Computed values

formula; space group; case; method; result
Ca5OSe4; I-4m2; -; DFT (PBEsol); "lowest zone-center optical phonon frequency (negative if imaginary) 24.39 1/cm; one-third of the trace of the high-frequency dielectric tensor 4.198; zero-frequency electronic refractive index (directional average) 2.049; ne − no 0.016"
CdO; Fm-3m; -1.6% uniaxial strain along [001]; hybrid DFT (HSE06); lowest zone-center optical phonon frequency (negative if imaginary) 230.3 1/cm
ScZrInGa; P4mm; -; DFT (PBEsol); "lowest zone-center optical phonon frequency (negative if imaginary) 94.49 1/cm; phonon-limited basal-plane resistivity at 300 K 25.82 uOhm cm; c-axis resistivity due to electron-phonon scattering at 300 K 88.61 uOhm cm; electron-phonon coupling strength λ 0.348; electron mean free path at 300 K 5.496 nm"
TiNbC2; Pmm2; on the lattice of WNbC2; MACE-MPA-0 (machine-learned potential); lowest zone-center optical phonon frequency (negative if imaginary) 103.1 1/cm